DFT results

We ran RS-DDH on CrLi2O4 (R-3) and found that its calculated widest gap near the Fermi level is 6.182 eV and its calculated gap between filled and empty levels is 6.182 eV.
When ScIn2GaN4 (R3m) is calculated with DFT (PBEsol), the calculated widest gap near the Fermi level is 1.260 eV and the calculated gap between filled and empty levels is 1.260 eV.